First-principles data

We ran GGA-PBEsol on the (100) surface of CoCu5Al [I4mm] (6.5 Å film) and found that its magnetization M is 0.24 Bohr magnetons per atom.
We ran GAM on a neutral Sn self-interstitial in In-Au-Ni-Sn compound InAuNiSn [P3m1, trigonal] (36-atom cell, from the pure elements) (remark: doubtful: it includes the strain energy of another functional's geometry) and found that its defect formation enthalpy ΔHf is 1.34 eV.